When CoVO4 in Pnma is calculated with r²SCAN+U, the surface oxygen vacancy formation energy is -0.72 eV.
We ran r²SCAN+U on PbCdV2O8 in C2/m (element: O) and found that its surface oxygen vacancy formation energy is 0.16 eV.
When HgVO3 in Pnma (element: O) is calculated with r²SCAN+U, the surface oxygen vacancy formation energy is 2.39 eV.
We ran r²SCAN+U on Sr2FeScO5 in Ima2 (element: O) and found that its surface oxygen vacancy formation energy is 2.61 eV.
We ran r²SCAN+U on V2WO8 in P-3m1 (element: O) and found that its surface oxygen vacancy formation energy is 3.20 eV.
We ran DFT (r2SCAN) on SrFeO4 (strontium ferrate(VI)) in I41/a (element: O, face: (0 0 1)) and found that its surface oxygen vacancy formation energy is 0.87 eV.
We ran r²SCAN+U on MnW3O12 in P-1 (element: O) and found that its surface oxygen vacancy formation energy is -0.39 eV.
When TiV2MoO10 in P4 is calculated with r²SCAN+U, the surface oxygen vacancy formation energy is 2.46 eV.
When NiIn3V4O16 in P-1 (element: O, face: (-1 1 2)) is calculated with r²SCAN+U, the surface oxygen vacancy formation energy is -0.05 eV.
We ran DFT (r2SCAN) on CaMnAlO4 in Pnma (element: O, face: (1 0 0)) and found that its surface oxygen vacancy formation energy is 3.20 eV.
We ran r²SCAN+U on Ni7O8 in Fm-3m (element: O) and found that its surface oxygen vacancy formation energy is 2.14 eV.
We ran DFT (r2SCAN) on BiNb3O10 in P-1 and found that its surface oxygen vacancy formation energy is -0.17 eV.